InGaZnO₄ quenched into the amorphous state at 270 K ps⁻¹, O atom (bonded to 3 In and 2 Zn at 2.08 to 2.43 Å), undefected host, quenched structure no. 7 | r2SCAN meta-GGA (remark: such values missed their lab check; a learned potential made the glass) | ¹⁷O C_Q 1.75 MHz | EFG asymmetry parameter η 0.49
In-Zn-O in the amorphous phase (In:Zn at. ratio 1:1), O atom (bonded to 4 In; 3.93 Å from the defect) at an O vacancy holding one H (charge -1; as H on metal; the missing O was bonded to 3 In and 1 Zn; nearest metals In at 1.7 Å, In at 2.3 Å, In at 2.5 Å, In at 2.5 Å and Zn at 3.5 Å) | HSE06 on r²SCAN geometries (remark: such values missed their lab check; a learned potential made the glass; it may ionize in a larger cell; metals trap two of the electrons, and in HSE06 such forms are almost never as stable as charge +1) | ¹⁷O C_Q -1.50 MHz
amorphous In-Ga-Zn oxide (In:Ga:Zn = 5:1:3), O atom (bonded to 2 In and 1 Ga; 3.60 Å from the defect) at an O vacancy (charge 0; the missing O was bonded to 1 Ga and 2 Zn; nearest metals Ga at 1.6 Å, Zn at 1.7 Å, Zn at 1.8 Å, In at 3.0 Å and Ga at 3.4 Å) | r2SCAN meta-GGA (remark: such values missed their lab check; a learned potential made the glass; the sign means little, as η is near 1) | ¹⁷O C_Q -4.49 MHz | EFG asymmetry parameter η 0.95
am-In₂O₃, O atom (bonded to 4 In at 2.14 to 2.27 Å), undefected host, quenched structure no. 2 | LAK on r²SCAN geometries (remark: such values missed their lab check; a learned potential made the glass) | ¹⁷O C_Q -2.11 MHz
amorphous In-Ga-Zn-O (In:Ga:Zn = 2:1:1), O atom (neighbours Ga at 1.87 Å (which has 3 O), Zn at 2.02 Å (4 O), In at 2.22 Å (5 O), In at 2.31 Å (6 O); 2.91 Å from the defect) at interstitial H (charge -1; as H on metal; nearest metals Ga at 1.5 Å, In at 2.3 Å, In at 2.9 Å, In at 3.1 Å and In at 3.3 Å) | HSE06 on r²SCAN geometries (remark: such values missed their lab check; a learned potential made the glass; usually not the lowest form at this charge; includes a lasting rearrangement of the glass) | ¹⁷O C_Q -3.15 MHz | EFG asymmetry parameter η 0.38
amorphous In-Ga-Zn oxide (In:Ga:Zn = 1:3:2), O atom (bonded to 1 In and 2 Ga; 3.79 Å from the defect) at an O vacancy holding one H (charge -1; as H on metal; the missing O was bonded to 3 Ga; nearest metals Ga at 1.6 Å, Ga at 1.8 Å, Ga at 2.1 Å, Ga at 3.4 Å and Ga at 3.6 Å) | r2SCAN meta-GGA (remark: such values missed their lab check; a learned potential made the glass; metals trap two of the electrons, and in HSE06 such forms are almost never as stable as charge +1) | ¹⁷O C_Q -3.50 MHz | EFG asymmetry parameter η 0.87
amorphous In-Ga-Zn-O (In:Ga:Zn = 1:2:1), O atom (bonded to 1 In and 2 Ga; 2.61 Å from the defect) at an O vacancy holding one H (charge -1; as H on metal; the missing O was bonded to 1 In, 2 Ga and 1 Zn; nearest metals Ga at 1.8 Å, In at 2.0 Å, In at 2.2 Å, Zn at 2.5 Å and In at 3.2 Å) | LAK on r²SCAN geometries (remark: such values missed their lab check; a learned potential made the glass; the structure isn't a minimum in HSE06; metals trap two of the electrons, and in HSE06 such forms are almost never as stable as charge +1) | ¹⁷O C_Q 5.90 MHz
amorphous In-Ga-Zn-O (In:Ga:Zn = 1:1:2), O atom (bonded to 2 In and 3 Zn; to 2 In and 2 Zn without the defect; 3.77 Å from the defect) at interstitial H (charge -1; as H on metal; nearest metals Zn at 1.5 Å, In at 2.0 Å, In at 3.3 Å, Zn at 3.6 Å and In at 3.7 Å) | HSE06 on r²SCAN geometries (remark: such values missed their lab check; a learned potential made the glass; usually not the lowest form at this charge; includes a lasting rearrangement of the glass) | ¹⁷O C_Q 3.62 MHz
amorphous In-Ga-Zn-O (In:Ga:Zn = 4:2:3), O atom (bonded to 2 In and 1 Ga; 2.82 Å from the defect) at an O vacancy holding one H (charge +1; as H on metal; the missing O was bonded to 3 In; nearest metals In at 2.0 Å, In at 2.5 Å, Zn at 2.8 Å, In at 2.9 Å and In at 3.3 Å) | r2SCAN meta-GGA (remark: such values missed their lab check; a learned potential made the glass) | ¹⁷O C_Q 4.79 MHz | EFG asymmetry parameter η 0.47
In-Ga-O in the amorphous phase (In:Ga at. ratio 1:2), O atom (bonded to 3 Ga at 1.86 to 1.93 Å), undefected host, quenched structure no. 2 | r²SCAN with semicore states (remark: such values missed their lab check; a learned potential made the glass) | ¹⁷O C_Q 5.48 MHz
amorphous Ga-Zn oxide (Ga:Zn = 5:1), O atom (bonded to 3 Ga; 3.05 Å from the defect) (the lower in coupling of 2 such) at an O vacancy holding one H (charge +1; as H on metal; the missing O was bonded to 2 Ga and 2 Zn; nearest metals Ga at 1.9 Å, Zn at 2.0 Å, Zn at 2.3 Å, Ga at 2.4 Å and Ga at 3.2 Å) | LAK on r²SCAN geometries (remark: such values missed their lab check; a learned potential made the glass; the sign means little, as η is near 1) | ¹⁷O C_Q -5.12 MHz
amorphous In-Ga oxide (In:Ga = 2:1), O atom (bonded to 3 In; 3.61 Å from the defect) at an O vacancy holding one H (charge +1; as H on metal; the missing O was bonded to 1 In and 2 Ga; nearest metals Ga at 2.1 Å, Ga at 2.5 Å, In at 3.1 Å, Ga at 3.2 Å and Ga at 3.6 Å) | HSE06 on r²SCAN geometries (remark: such values missed their lab check; a learned potential made the glass) | ¹⁷O C_Q 4.55 MHz